DFT results

| compound | symmetry | system | functional | result |
|---|---|---|---|---|
| Rh2IrPt4Cu2 | I4/mmm | - | r2SCAN+rVV10 | mean absorption cross section per unit volume of a small sphere in water at wavelengths from 700 to 1350 nm 1.8 μm² per μm³; mean absorption cross section per unit volume of a small sphere in water at wavelengths from 400 to 700 nm 10.4 μm² per μm³ |
| NaPtSb | F-43m | - | r²SCAN | mean absorption cross section per unit volume of a small sphere in water at wavelengths from 700 to 1350 nm 3.1 μm² per μm³; mean absorption cross section per unit volume of a small sphere in water at wavelengths from 400 to 700 nm 46.0 μm² per μm³ |
| Ca3MgPd | Pm-3m | - | r²SCAN | mean absorption cross section per unit volume of a small sphere in water at wavelengths from 700 to 1350 nm 3.6 μm² per μm³; mean absorption cross section per unit volume of a small sphere in water at wavelengths from 400 to 700 nm 66.9 μm² per μm³ |
| Pd2Ga | Pnma | - | r²SCAN | mean absorption cross section per unit volume of a small sphere in water at wavelengths from 700 to 1350 nm 4.7 μm² per μm³; mean absorption cross section per unit volume of a small sphere in water at wavelengths from 400 to 700 nm 19.5 μm² per μm³ |
| YNi2Ge2 | I4/mmm | - | r²SCAN | mean absorption cross section per unit volume of a small sphere in water at wavelengths from 700 to 1350 nm 8.8 μm² per μm³; mean absorption cross section per unit volume of a small sphere in water at wavelengths from 400 to 700 nm 19.7 μm² per μm³ |
| Y2SnSe | R-3m | - | r²SCAN | mean absorption cross section per unit volume of a small sphere in water at wavelengths from 700 to 1350 nm 7.7 μm² per μm³; mean absorption cross section per unit volume of a small sphere in water at wavelengths from 400 to 700 nm 16.7 μm² per μm³ |
| CdSb7As | Cm | wavelength: 633, thickness: 10 | r2SCAN+rVV10 | mean absorption cross section per unit volume of a small sphere in water at wavelengths from 700 to 1350 nm 2.3 μm² per μm³; average interband ε2 from 800 to 2500 nm 46.0 |
| Y2InAl3 | P63/mmc | - | r²SCAN | mean absorption cross section per unit volume of a small sphere in water at wavelengths from 700 to 1350 nm 5.4 μm² per μm³; mean absorption cross section per unit volume of a small sphere in water at wavelengths from 400 to 700 nm 11.1 μm² per μm³ |
| Zr2VRe3 | R-3m | wavelength: 633, thickness: 10 | r²SCAN | mean absorption cross section per unit volume of a small sphere in water at wavelengths from 700 to 1350 nm 3.3 μm² per μm³; average interband ε2 from 800 to 2500 nm 34.5 |
| NiAs-type ZrTe | P6_3/mmc | - | r2SCAN+rVV10 | mean absorption cross section per unit volume of a small sphere in water at wavelengths from 700 to 1350 nm 5.4 μm² per μm³; mean absorption cross section per unit volume of a small sphere in water at wavelengths from 400 to 700 nm 18.2 μm² per μm³ |
| Nb3V4Pd | Im-3m | wavelength: 633, thickness: 10 | r²SCAN | mean absorption cross section per unit volume of a small sphere in water at wavelengths from 700 to 1350 nm 2.6 μm² per μm³; average interband ε2 from 800 to 2500 nm 78.8 |
| Li2NiGe | F-43m | wavelength: 633, thickness: 10 | GGA-PBEsol | mean absorption cross section per unit volume of a small sphere in water at wavelengths from 700 to 1350 nm 5.6 μm² per μm³; average interband ε2 from 800 to 2500 nm 12.8 |
| Lu2Cd3Sn3 | R-3m | - | r2SCAN+rVV10 | mean absorption cross section per unit volume of a small sphere in water at wavelengths from 700 to 1350 nm 3.0 μm² per μm³; mean absorption cross section per unit volume of a small sphere in water at wavelengths from 400 to 700 nm 13.6 μm² per μm³ |
| LuPd2Zn | Fm-3m | - | r²SCAN | mean absorption cross section per unit volume of a small sphere in water at wavelengths from 700 to 1350 nm 2.8 μm² per μm³; mean absorption cross section per unit volume of a small sphere in water at wavelengths from 400 to 700 nm 36.4 μm² per μm³ |
| ordered ScGe0.25Si0.75 | Pmm2 | wavelength: 633, thickness: 10 | GGA-PBEsol | mean absorption cross section per unit volume of a small sphere in water at wavelengths from 700 to 1350 nm 7.1 μm² per μm³; average interband ε2 from 800 to 2500 nm 20.4 |
| NiGeSe | F-43m | wavelength: 633, thickness: 10 | GGA-PBEsol | mean absorption cross section per unit volume of a small sphere in water at wavelengths from 700 to 1350 nm 3.9 μm² per μm³; average interband ε2 from 800 to 2500 nm 52.1 |
| ThPd2Si2 | I4/mmm | - | r²SCAN | mean absorption cross section per unit volume of a small sphere in water at wavelengths from 700 to 1350 nm 7.1 μm² per μm³; mean absorption cross section per unit volume of a small sphere in water at wavelengths from 400 to 700 nm 19.7 μm² per μm³ |
| ScRu3C | Pm-3m | - | r²SCAN | mean absorption cross section per unit volume of a small sphere in water at wavelengths from 700 to 1350 nm 6.0 μm² per μm³; mean absorption cross section per unit volume of a small sphere in water at wavelengths from 400 to 700 nm 5.7 μm² per μm³ |
| YPdIn2 | Cmcm | - | r²SCAN | mean absorption cross section per unit volume of a small sphere in water at wavelengths from 700 to 1350 nm 5.5 μm² per μm³; mean absorption cross section per unit volume of a small sphere in water at wavelengths from 400 to 700 nm 17.6 μm² per μm³ |
| C16 Zr2Ni | I4/mcm | - | r²SCAN | mean absorption cross section per unit volume of a small sphere in water at wavelengths from 700 to 1350 nm 3.7 μm² per μm³; mean absorption cross section per unit volume of a small sphere in water at wavelengths from 400 to 700 nm 15.2 μm² per μm³ |
| ordered AgTe1.5Se0.5 | P-3m1 | - | r2SCAN+rVV10 | mean absorption cross section per unit volume of a small sphere in water at wavelengths from 700 to 1350 nm 2.4 μm² per μm³; mean absorption cross section per unit volume of a small sphere in water at wavelengths from 400 to 700 nm 10.0 μm² per μm³ |
| Ta2WRu | Fm-3m | - | r²SCAN | mean absorption cross section per unit volume of a small sphere in water at wavelengths from 700 to 1350 nm 2.5 μm² per μm³; mean absorption cross section per unit volume of a small sphere in water at wavelengths from 400 to 700 nm 8.1 μm² per μm³ |
| SrCa2Pt | Cmcm | - | r²SCAN | mean absorption cross section per unit volume of a small sphere in water at wavelengths from 700 to 1350 nm 7.5 μm² per μm³; mean absorption cross section per unit volume of a small sphere in water at wavelengths from 400 to 700 nm 44.7 μm² per μm³ |
| IrB | P-6m2 | - | r²SCAN | mean absorption cross section per unit volume of a small sphere in water at wavelengths from 700 to 1350 nm 5.0 μm² per μm³; mean absorption cross section per unit volume of a small sphere in water at wavelengths from 400 to 700 nm 11.5 μm² per μm³ |